First-principles data

| Crystal | Symmetry | System | Theory | Result |
|---|---|---|---|---|
| Mo3S3Se2Te | Cm, monoclinic | biaxially strained by +0.75% in the (001) plane | HSE06+D3(BJ) | calculated lowest direct band-gap energy E_dir 1.694 eV; strain energy 1.749 meV atom⁻¹; mean in-plane stress σ∥ (positive = tensile) 1.974 GPa |
| half-Heusler TiPtGe | F-43m | -1% uniaxial strain along [001] | DSH | calculated lowest direct band-gap energy E_dir 2.440 eV |
| MoW2N6 | C222, orthorhombic | at 1.5 gigapascals | HSE03+SOC | calculated lowest direct band-gap energy E_dir 1.429 eV |
| GaAlSe3 | R32 | - | HSE06 | calculated lowest direct band-gap energy E_dir 1.041 eV |